LAK on r²SCAN geometries gives a Ga atom (bonded to 4 O; 2.95 Å from the defect) at interstitial H (charge +1; as a hydroxyl; nearest metals Ga at 2.3 Å, Zn at 2.3 Å, Ga at 2.7 Å, Ga at 3.0 Å and Ga at 3.6 Å) in amorphous Ga-Zn mixed oxide with a molar Ga-to-Zn ratio of 5:1 (remark: such values missed their lab check; a learned potential made the glass) a quadrupole coupling C_Q of ⁷¹Ga of 22.0 MHz.